First-principles data

crystal; symmetry; functional; result
BiAgNa; P4/nmm, no. 129; r²SCAN+rVV10; cell volume per atom 25.4 Å³/atom
Zr2S3 (131); C2/m, no. 12; r²SCAN; specific surface energy 0.61 J/m^2